First-principles data

Within N12, monoclinic PdPtNi2Ge2 (P21/m) is found to have a calculated E_gap of 0.00 eV. A neutral aluminum-site vacancy (next to 4 P) in tetragonal Ga3Al3P4As2 (P-4m2) (24-atom host supercell, chemical potentials taken from the elemental phases) was studied in mBEEF (remark: doubtful: it includes the strain energy of another functional's geometry), where its formation energy equals 5.60 eV. A zinc substitutional on silver in hexagonal Co2AgAl (P-6m2) (1-in-9 replacement) was studied in DFT-PBEsol (remark: doubtful), where its spin polarization around the Fermi energy equals -37.26 %, its net spin magnetisation per cell equals 12.31 μ_B and its maximum local spin moment equals 0.776 μ_B. Within DFT-HSE06, a slab model of the (110) surface of Ti2TaMo3 (approx. thickness 9 Å, Zr instead of the outermost Ti) is found to have a calculated E_gap of 0.00 eV. hexagonal Zr3Nb3Sn2Pb (P-62m) was studied in HSE03+SOC, where its calculated E_gap equals 0.00 eV. A neutral titanium-site vacancy (site 2 of 2) in orthorhombic Ti3CrN4 (Pmmm) (32-atom host supercell) was studied in DFT-r2SCAN, where its average outward displacement of the defect's nearest neighbors equals 0.051 Å and its maximum atomic displacement in the host lattice equals 0.066 Å. tetragonal MgCd4Se5(100) surface (I-4) (d_slab = 19.1 Å) was studied in HISS, where its calculated minimum direct energy gap equals 1.753 eV. Within optB86b-vdW, a two-dimensional (2D) nanosheet of rhombohedral MgI2 (R-3m) (number of layers: 2) is found to have an EA of 2.93 eV. Within DFT-r2SCAN, tetragonal SrNi2Si2N(100) surface (I4/mmm) (d_slab = 3.8 Å) is found to have a γ_surf of 1.50 J m⁻². Within DFT-PBEsol, monoclinic Pb4Sn4Se2Te5S (C2/m) is found to have a Debye temperature (elastic) of 210.2 K. Within DFT-r2SCAN, Cu substituting for Zn in ZnIn3AsTe4 (P1) (1 in 4) is found to have a unit-cell parameter a of 6.166 Å, a b-axis length of 7.553 Å, a unit-cell edge length c of 7.566 Å, a ⟨dNN⟩ (dopant site, 4-fold coordination) of 2.537 Å and a change in average atomic volume of -0.995 %. Within BEEF-vdW, I substituting for S (site 3 of 8) in NbSn3S8 (P3m1) (1 in 24) (remark: doubtful: the cells may differ in a second way, such as a distortion that only some of them made, so their differences needn't come from the stated change) is found to have a substitution energy E_sub of 0.61 eV. trigonal VSnGe (P3212) was studied in PBEsol+SOC, where its density of states within about 0.4 eV of the Fermi energy equals 0.638 states/eV per atom, its maximum local spin moment equals 0.311 μ_B and its largest orbital moment magnitude on any atom equals 0.000 μ_B. Within DFT-HSE06, Bi substituting for Cd (site 1 of 2) in CdHg2Te3 (Pm) (1 in 4) (remark: doubtful) is found to have a substitution energy E_sub of 2.17 eV. Within DFT-PBEsol, monoclinic Ni7In3(100) surface (C2/m) (d_slab = 6.5 Å) is found to have a work function Φ of 4.32 eV. Within DFT-HSE06, Cd4AlGa3As4S4 (R3m) is found to have a calculated E_gap of 1.54 eV. Within MACE-MPA-0 (machine-learned potential), hexagonal Hf5In (P-62m) is found to have a lowest Γ-point phonon frequency excluding acoustic modes (imaginary reported as negative) of 48.64 1/cm. hexagonal Hf3AuCu2Zn3(10-10) surface (P-62m) (d_slab = 12.0 Å) was studied in DFT (LDA), where its density of states within about 0.2 eV of the Fermi energy equals 0.927 states/eV per atom. triclinic SbAs3N4O4 (P1) was studied in MACE-MPA-0 (machine-learned potential), where its mean atomic volume equals 17.4 Å³/atom. tetragonal LaTa2Ru3(110) surface (P4/mmm) (d_slab = 4.4 Å) was studied in HSEsol+SOC, where its work function Φ equals 3.84 eV. A tungsten substitutional on magnesium in LiNbO3-type MgTiO3 (1-in-8 replacement) was studied in TM (remark: doubtful: it includes the strain energy of another functional's geometry), where its substitution energy E_sub equals 5.25 eV. A hafnium substitutional on copper (site 1 of 2) in kesterite-type Cu2ZnSnSe4 (1-in-10 replacement) was studied in DFT-r2SCAN, where its unit-cell parameter a equals 5.744 Å, its unit-cell edge length c equals 11.60 Å, its ⟨dNN⟩ (dopant site, 4-fold coordination) equals 2.528 Å and its change in average atomic volume equals 3.585 %. Sn substituting for Sb in BaMg2SbBi (P3m1) (1 in 9) was studied in DFT-r2SCAN (remark: doubtful), where its substitution energy E_sub equals 1.76 eV. tetragonal Pd8Cu(110) surface (I4/mmm) (d_slab = 11.5 Å) was studied in DFT-r2SCAN, where its calculated E_gap equals 0.00 eV.